Calculated properties

ZnGa$_2$O$_4$(100) contacted by Ir(100) by r²SCAN+rVV10 with HSE06 band edges (remark: this method failed a lab check: a barrier's change between two metals on one substrate) => n-SBH 0.799 eV, p-SBH 3.62 eV
BeTe(001) contacted by TaN by r²SCAN with HSE06 band edges (remark: this method failed a lab check: a barrier's change between two contacts on one III–V crystal; this method failed a lab check: a barrier's change between two nitrides or other such compounds on Si or Ge) => n-SBH 2.14 eV, p-SBH 0.273 eV
P63/mmc Ta4AlC3(0001) on Ima2 Ca2Ga2O5(110) by r²SCAN+rVV10 => minimum distance across the interface d$_{min}$ 2.09 Å, interface dipole Δ 1.94 eV
CoGa(110) grown on Pb$_2$ZrTiO$_6$(110) [perovskite (100)] by r²SCAN+rVV10 => minimum distance across the interface d$_{min}$ 2.01 Å, interface dipole Δ 1.00 eV
Ir(110) grown on Ru$_5$Si$_3$(010) by r²SCAN+rVV10 => W$_{sep}$ 6.04 J m-2, minimum distance across the interface d$_{min}$ 2.50 Å, contact potential 0.587 eV
Sr$_4$As$_2$O(001) covered by Bi$_2$Se$_3$(0001) by r²SCAN+rVV10 with HSE06 band edges => E$_v$(Bi$_2$Se$_3$) - E$_v$(Sr$_4$As$_2$O) -0.944 eV, E$_c$(Bi$_2$Se$_3$) - E$_c$(Sr$_4$As$_2$O) -2.47 eV
PbTe(111) grown on InP(111)A, fit 3 by r²SCAN+rVV10 => W$_{sep}$ 0.912 J m-2, minimum distance across the interface d$_{min}$ 2.71 Å, interface dipole Δ -0.247 eV
NdScO$_3$(001) grown on Ge(110), fit 2 by r²SCAN+rVV10 => W$_{sep}$ 1.47 J m-2, minimum distance across the interface d$_{min}$ 1.92 Å, interface dipole Δ -1.76 eV